Calculated properties

Q: What does r2SCAN give for perovskite LaNiO3 (space group R-3c) (-1.2% uniaxial strain along [1-100]) (remark: doubtful: the cells may differ in a second way, such as a distortion that only some of them made, so their differences needn't come from the stated change)?
A: The strain-induced change in total energy is -0.046 meV per atom and the uniaxial stress (tension positive) is -0.463 GPa.

Task: estimate the MACE-MPA-0+D3(BJ) (machine-learned potential) result for YBO2Se (space group Cmc21) (+2.4% uniaxial strain along [010], other dimensions held).
Answer: strain-induced change in total energy 1.533 meV per atom and uniaxial stress (tension positive) 1.036 GPa

Task: estimate the PET-OMat-S (machine-learned potential) result for Ta2Mo5 (space group R-3m) (+2% biaxial strain in the (10-10) plane).
Answer: strain-induced change in total energy 14.19 meV per atom and direction-averaged in-plane stress σip (positive for tension) 6.835 GPa

Q: What does vdW-DF2 give for B20 CoGe (space group P213) (-2.4% biaxial strain in the (001) plane)?
A: The strain-induced change in total energy is 4.536 meV per atom and the direction-averaged in-plane stress σip (positive for tension) is -2.265 GPa.

Q: What does MEAM (force field) give for Co2Pt (space group Cmcm) (-3.6% uniaxial strain along [100])?
A: The strain-induced change in total energy is 11.15 meV per atom and the uniaxial stress (tension positive) is -8.114 GPa.

Task: estimate the PET-MAD-S 1.6+D3(BJ) (machine-learned potential) result for Nb2O5 (space group C2/m) (+4.5% shear strain between [001] and [010]) (remark: doubtful: it relaxed to a cell whose proportions differ from the given one's by over 8%).
Answer: strain-induced change in total energy 1.909 meV per atom and tangential stress 0.843 GPa

Q: What does r2SCAN give for AgAlS2 (space group P3m1) (-1% uniaxial strain along [11-20])?
A: The strain-induced change in total energy is 0.669 meV per atom and the uniaxial stress (tension positive) is -1.185 GPa.

Q: What does PET-OMat-S (machine-learned potential) give for HfFePd6 (space group P4/mmm) (-2.4% biaxial strain in the (001) plane, other dimensions held)?
A: The strain-induced change in total energy is 22.77 meV per atom and the direction-averaged in-plane stress σip (positive for tension) is -10.55 GPa.

Q: What does PET-OMAD-S+D3(BJ) (machine-learned potential) give for CaGa4O7 (space group C2/c) (+0.5% uniaxial strain along [010])?
A: The strain-induced change in total energy is 0.118 meV per atom and the uniaxial stress (tension positive) is 0.550 GPa.

Task: estimate the PET-OMAD-S (machine-learned potential) result for Ir3AgCu4 (space group Cm) (+1% biaxial strain in the (001) plane).
Answer: strain-induced change in total energy 2.635 meV per atom and direction-averaged in-plane stress σip (positive for tension) 3.105 GPa

Task: estimate the PBEsol result for ordered Mg0.25Hg0.75S (space group R3m) (+3% biaxial strain in the (11-20) plane).
Answer: strain-induced change in total energy 11.54 meV per atom and direction-averaged in-plane stress σip (positive for tension) 2.548 GPa

Q: What does PBEsol give for CoNiP (space group P4/nmm) (-1.5% biaxial strain in the (100) plane)?
A: The strain-induced change in total energy is 5.691 meV per atom and the direction-averaged in-plane stress σip (positive for tension) is -5.859 GPa.

Q: What does LDA give for cubic Heusler Mn3Ga (+3% biaxial strain in the (111) plane)?
A: The strain-induced change in total energy is 24.36 meV per atom and the direction-averaged in-plane stress σip (positive for tension) is 11.41 GPa.

Task: estimate the LDA result for ScF3 (space group Pm-3m) (-2% uniaxial strain along [110]).
Answer: strain-induced change in total energy 1.460 meV per atom and uniaxial stress (tension positive) -1.268 GPa

Task: estimate the PET-MAD-S 1.6 (machine-learned potential) result for Sr2PdLiAs2 (space group P-6m2) (+0.5% uniaxial strain along [010]).
Answer: strain-induced change in total energy 0.107 meV per atom and uniaxial stress (tension positive) 0.337 GPa

Q: What does r2SCAN give for an ultrathin sheet of NbSe2Cl2 (-2% uniaxial strain in its plane, at right angles to a shortest lattice vector)?
A: The strain-induced change in total energy is 2.759 meV per atom and the uniaxial stress as force per unit width (positive for tension) is -1.126 N/m.

Task: estimate the MACE-MPA-0 (machine-learned potential) result for Ti2CrPt9 (space group P4/mmm) (-3% biaxial strain in the (110) plane, other dimensions held).
Answer: strain-induced change in total energy 54.59 meV per atom and direction-averaged in-plane stress σip (positive for tension) -20.73 GPa

Task: estimate the HSE06 result for In3AuAl3Ge2 (space group P-62m) (+2.4% biaxial strain in the (10-10) plane, other dimensions held) (remark: doubtful).
Answer: strain-induced change in total energy 10.64 meV per atom

Task: estimate the r2SCAN result for CsBi4Te6 (space group C2/m) (+2% biaxial strain in the (100) plane, other dimensions held).
Answer: strain-induced change in total energy 5.629 meV per atom and direction-averaged in-plane stress σip (positive for tension) 1.099 GPa

Q: What does revTPSS give for Nb3MoRu2 (space group P4/mmm) (-0.75% uniaxial strain along [001])?
A: The strain-induced change in total energy is 0.966 meV per atom and the uniaxial stress (tension positive) is -2.278 GPa.

Task: estimate the PBEsol result for V7Cr6 (space group R-3m) (+4.5% biaxial strain in the (0001) plane, other dimensions held).
Answer: strain-induced change in total energy 72.32 meV per atom and direction-averaged in-plane stress σip (positive for tension) 19.08 GPa

Task: estimate the r2SCAN result for Cd2Sn2AsSb3 (space group C2) (-1.5% biaxial strain in the (100) plane).
Answer: strain-induced change in total energy 2.796 meV per atom and direction-averaged in-plane stress σip (positive for tension) -0.848 GPa

Q: What does r2SCAN give for K4HgP2 (space group R-3m) (+0.5% biaxial strain in the (11-20) plane)?
A: The strain-induced change in total energy is 0.198 meV per atom and the direction-averaged in-plane stress σip (positive for tension) is 0.203 GPa.

Task: estimate the PET-OMAD-S+D3(BJ) (machine-learned potential) result for WMo2S2Te4 (space group P3m1) (+2% uniaxial strain along [11-20], other dimensions held).
Answer: strain-induced change in total energy 4.453 meV per atom and uniaxial stress (tension positive) 3.268 GPa